Computed values

r²SCAN run on orthorhombic calcium hexafluorozirconate in Cmme finished: atomic volume = 12.8 Å^3/atom